Calculated properties

| Formula | Symmetry | Case | Theory | Result |
|---|---|---|---|---|
| C13H9CoNO5 | Imma | - | r2SCAN+rVV10 | distance to the next valence band of its spin 0.20 eV |
| CTaV | P3m1 | - | r2SCAN meta-GGA | volume 12.4 Å³ per atom |
| B5CuO10Tb | Ibam | - | r2SCAN meta-GGA | electron mass (along b) 31 m_e; electron mass (along c) 45 m_e |
| La3C3Cl2 | P21/c | - | r2SCAN meta-GGA | volume 21.3 Å³ per atom |
| CN4Sc5 | I4/m | - | r2SCAN meta-GGA | elastic constant (C16) -2.8 GPa |
| Cu2La5 | C2/c | - | r2SCAN meta-GGA | nearest neighbours (La–Cu) 2.93 Å |
| Ba4FeIr2O10 | Cmc2_1 | - | r2SCAN+U | states at Fermi level with spin-orbit coupling 0.37 per eV per atom |
| CuCr4GeS8 | F-43m | - | r2SCAN meta-GGA | net moment 0.80 μB per atom |
| Ba7In2N2Sb | Cmmm | - | r2SCAN+rVV10 | magnetisation 0.027 T; spin polarisation at Fermi level -74 % |
| CoIr | I4_1/amd | - | r2SCAN meta-GGA | site moments (Co) 1.86 μB; site moments (Ir) 0.14 μB |
| CeCo2GeN | Cmcm | - | r2SCAN meta-GGA | net moment 0.00 μB per atom |
| Ca2Cu4Ga3Sn | P-4m2 | 119Sn Mössbauer parameters | r2SCAN meta-GGA | isomer shift against CaSnO3 or SnO2 (Sn) 1.79 mm/s; quadrupole splitting (Sn) 1.05 mm/s; field gradient Vzz (Sn) -12.7 ×10²¹ V/m²; field gradient's asymmetry (Sn) 0.00 |